DFT results

With DFT-r2SCAN, we obtain for Ca2GaNbO6 (P21/c) a calcium electric field gradient (V_zz) of -2.13 ×10²¹ V/m², an EFG asymmetry (Ca) of 0.30, an absolute value of the nuclear quadrupole coupling constant of calcium of 2.10 MHz, a highest nuclear quadrupole resonance frequency of calcium of 0.446 MHz, a gallium electric field gradient (V_zz) of -0.64 ×10²¹ V/m² and an EFG asymmetry (Ga) of 0.34.
With r²SCAN+U, we obtain for Ca2BiMnO6 (Cmc2_1) a magnitude of m_s(Mn) with SOC of 1.57 μB and a net spin moment with SOC of 2.00 μB per formula unit.